When As4 Ga3 In2 Sb1 (space group I-4m2) (-1% [100] uniaxial strain) is calculated with r2SCAN (remark: doubtful: the gap is so narrow that the bands may be crossed or inverted), the computed smallest direct gap is 0.055 eV. We ran LAK on TiAg2Al (space group P4/mmm) and found that its net magnetic moment is 0.30 μB/atom. We ran PBEsol on K4 Ni1 O4 (space group C2/m) ((001)-layered antiferromagnetic order) and found that its net magnetic moment is 0.00 μB/atom. We ran PBEsol on Ag1 Ni1 (space group Pmma) (spin polarization neglected) and found that its volume is 13.5 Å³/atom. We ran SCAN+rVV10 on Hf1 Pt2 Se4 Te2 (space group Cm) ((001) biaxial strain, ε = -2%) and found that its density of states within about 0.2 eV of the Fermi level is 0.160 states/eV per atom. We ran optB88-vdW on Ag4 Sn1 (space group C2/m) ((100) plane strained biaxially by +3.6%, remaining dimensions unchanged) and found that its density of states within about 0.2 eV of the Fermi level is 0.290 states/eV per atom. When As1 Ir2 S2 Sb1 (space group P21) (strained +6.75% in shear between [100] and [010]) is calculated with r2SCAN, the hole mass (harmonic mean over directions) is 0.461 m_e, the energy relative to the unstrained cell is 22.25 meV/atom and the shear stress is 5.955 GPa. When Fe3 Ni6 Pd1 Pt2 (space group Pmm2) is calculated with HSE06, the net magnetic moment is 1.37 μB/atom. We ran rVV10 on C18H8N4Te2 (space group C2/m) ((001) biaxial strain, ε = +1%) and found that its volume is 11.1 Å³/atom. We ran PBEsol on Al1 C1 W2 (space group P63/mmc) (strained +2.25% in shear between [11-20] and [0001]) and found that its computed band gap is 0.00 eV. We ran r2SCAN on Ag2Te (space group Cmcm) (remark: doubtful) and found that its Poisson's ratio (Hill average) is 0.338 and its longitudinal speed of sound in a polycrystal is 2.444 km/s. We ran BEEF-vdW on Re1 S8 Ti1 V2 (space group Pmm2) (0% unlike-species pairs, Pmm2 ordering) and found that its computed band gap is 0.00 eV.